{"formula": "clean (110)-oriented InAs surface", "case": "surface As atom (bonded to 3 In, and to Ti of the adsorbate; 0.4 Å below the adsorbate-free surface's top heavy atom) beside the adsorbed product of the step TiCl4 → TiCl3* + Cl*, surface coverage 0.64 nm⁻²", "xc": "PBEsol ΔSCF on r2SCAN+rVV10 geometries", "remark": "its lab check passed, but had no case like this; the product may have lower forms", "EB(As 3d5/2) − EB(substrate As 3d5/2) [eV]": 0.24}
{"formula": "clean (-111)-oriented monoclinic HfO2 surface", "case": "As atom (bonded to 3 H, and to Hf of the surface) of intact adsorbed AsH3, surface coverage 0.76 nm⁻²", "xc": "HSE06 ΔSCF on r2SCAN+rVV10 geometries", "remark": "not checked against measurements", "As 3d5/2 XPS peak shift in binding energy, referenced to As with 3 bonded H neighbours in AsH3 vapour [eV]": -0.34}
{"formula": "clean (110)-oriented GaAs surface", "case": "As atom (bonded to 3 H, and to Ga of the surface) of intact adsorbed AsH3, surface coverage 0.74 nm⁻²", "xc": "r2SCAN ΔSCF on r2SCAN+rVV10 geometries", "remark": "its lab check passed, but had no case like this", "EB(As 3d5/2) − EB(substrate As 3d5/2) [eV]": 2.46, "initial-state contribution to the As 3d5/2 core-level shift relative to the substrate peak [eV]": 1.21, "relaxation contribution to the As 3d5/2 chemical shift with respect to the substrate peak [eV]": 1.25}
{"formula": "pristine Co(0001)", "case": "As atom (bonded to 3 H, and to Co of the surface) of intact adsorbed AsH3, surface coverage 1.19 nm⁻²", "xc": "RPBE ΔSCF on r2SCAN+rVV10 geometries", "remark": "not checked against measurements; at best metastable, as a reacted form is lower", "XPS chemical shift of As 3d5/2 vs. As bonded to 3 H in AsH3(g) (adsorbate-free surface work function added) [eV]": -1.70}